Simulation summary

crystal, system, functional, remark, segregation energy from a substitutional site in bulk Al3Sc (negative if bound) [eV]
substitutional Ru on the Al sublattice at the Σ3 (112)/[1-10] STGB in L1_2 Al3Sc, "replacing the most tightly squeezed aluminum atom, one solute atom for every 1.64 nm²", r²SCAN, not checked against measurements, -0.21